First-principles data

formula; space group; functional; result
CsClO4·H2O; P21; r2SCAN+rVV10; calculated electronic band gap 6.3 eV
TaMnSi; Pnma; PBE; "maximum magnetic moment on an individual atom 1.84 Bohr magnetons; magnetic polarization J 0.53 T; absolute value of the spin polarization at EF 12 %; energetic preference for ferromagnetism over the lowest-lying alternative ordering 40 meV per magnetic atom"